Formula & Symmetry & Case & Theory & Remark & Result \\
\hline
CH2NH2* → CH2NH* + H* on the Si-terminated (10-11) surface of hexagonal MoSi2 & - & - & harmonic transition-state theory on RPBE//rev-vdW-DF2 & - & log10 of the backward rate constant in s⁻¹ (300 °C, per site at unit coverages) 2.3 \\
amorphous InGaZnO4 (cooled at 3 K/ps) & - & O atom (bonded to 3 Ga; 3.00 Å from the defect) at an O vacancy holding one H (charge -1; as H on metal; the missing O was bonded to 3 In; nearest metals In at 1.6 Å, In at 2.1 Å, In at 2.2 Å, Ga at 2.9 Å and Ga at 3.5 Å) & HSE06 on r2SCAN geometries & such values missed their lab check; a learned potential made the glass; metals trap two of the electrons, and in HSE06 such forms are almost never as stable as charge +1 & quadrupole coupling C_Q of ¹⁷O 5.34 MHz \\
diamond cubic silicon & Fd-3m & silver interstitial, charge +1, no free-carrier scattering, 1e20 defects/cm³ & HSE06 (partly with r2SCAN force constants) + T-matrix and Boltzmann transport & the same calculation in r2SCAN missed its lab check on dopants that give free carriers & mean phonon-defect scattering rate (1 THz) 0.72 ns⁻¹; mean phonon-defect scattering rate (1.5 THz) 10 ns⁻¹; mean phonon-defect scattering rate (2 THz) 520 ns⁻¹; mean phonon-defect scattering rate (3 THz) 48 ns⁻¹; mean phonon-defect scattering rate (4 THz) 81 ns⁻¹; mean phonon-defect scattering rate (6 THz) 130 ns⁻¹ \\
gas-phase DEA reaction TiH3Cl + e⁻ → TiH3⁻ + Cl & - & - & ωB97M-V//ωB97X-D3(BJ) & not checked against measurements & thermochemical threshold energy at 0 K 3.12 eV \\
hydroxylated anatase TiO2(001) [4.7 terminal OH nm⁻², 0.8 OH nm⁻² → Cl] & - & reaction OH(surface) + 1/2 Cl2(g) → Cl(surface) + 1/2 O2(g) + 1/2 H2(g), 1.28 nm² cell & HSE06//r2SCAN+rVV10 & not checked against measurements; a rebuilt layer, which a real surface needn't reach & mean reaction energy (from zero up to this coverage) 1.55 eV \\
gaseous GaBr3(NCMe) & - & name: (acetonitrile)tribromogallium & ωB97X-D3(BJ) & - & Ga-Br distance (center to ligand) 2.287 Å; Ga-N distance 2.075 Å; Br-Ga-Br angle 117 degrees; smallest Br-Ga-N angle 100 degrees; largest Br-Ga-N angle 101 degrees \\
gas-phase protolysis Pt(MeCp)(CH3)3 + HCl → Pt(MeCp)(CH3)2Cl + CH4 & - & - & transition-state theory with Eckart tunneling on PBE0-D3(BJ)//ωB97X-D3(BJ) & the same calculation in ωB97M-V missed its lab check on rates & log10 of the rate constant in cm³ molecule⁻¹ s⁻¹ (100 °C, high-pressure limit) -29.1; log10 of the rate constant in cm³ molecule⁻¹ s⁻¹ (200 °C, high-pressure limit) -25.8; log10 of the rate constant in cm³ molecule⁻¹ s⁻¹ (300 °C, high-pressure limit) -23.7; log10 of the rate constant in cm³ molecule⁻¹ s⁻¹ (400 °C, high-pressure limit) -22.1 \\
polar o-Hf0.5Zr0.5O2 with 6.25% of the cations replaced by Lu and 1.56% of the O sites left vacant as compensation & - & (111) film at -2% biaxial strain, one quasi-random Hf15Zr15Lu2O63 cell & DFT-PBEsol & not checked against measurements & mean static permittivity (at fixed strain) 22.9; static permittivity normal to the film (at fixed strain) 23.6; mean optical permittivity 5.26; static permittivity along the long axis a (at fixed strain) 19.9; static permittivity along b (at fixed strain) 24.2; static permittivity along the polar axis c (at fixed strain) 24.5 \\
SiMe3(NMe2) adsorbed on fluorinated monoclinic HfO2(-111), with 18.3 F per nm² & - & coverage 0.76 per nm², intact & RPA@PBEsol//r2SCAN+rVV10 & not checked against measurements; the surface is metastable, as it has a lower form; a bond of the surface opens & adsorption energy (negative if bound) -1.18 eV \\
neon–bismuth neutral-atom pair in isolation & - & lowest electronic state found, relative to the separate atoms & scalar-relativistic ωB97M-V & not checked against measurements; lacks spin-orbit coupling, which matters here & interaction energy (0.9 Å apart) 173.8 eV; interaction energy (1 Å apart) 111.9 eV; interaction energy (1.1 Å apart) 71.52 eV; interaction energy (1.2 Å apart) 45.98 eV; interaction energy (1.3 Å apart) 29.89 eV; interaction energy (1.4 Å apart) 19.72 eV \\
adsorbed N(CH3)2 on the (110) surface of molybdenum & - & 1.12 nm² cell & rev-vdW-DF2 & a forced packing, past saturation & mean formation energy per adsorbate (6.2 per nm², against CH4(g), NH3(g) and H2(g)) 1.40 eV \\
4H-SiC & P63mc & B on C's site next to Cl on C's site, 4H polytype, charge 0, C1 symmetry, atom: the defect's B, with 4 Si as neighbours & DFT-r2SCAN & - & single-atom (Einstein) wavenumber (stiffest axis, with all other atoms held) 885 cm-1; single-atom (Einstein) wavenumber (middle axis, with all other atoms held) 821 cm-1; single-atom (Einstein) wavenumber (softest axis, with all other atoms held) 749 cm-1 \\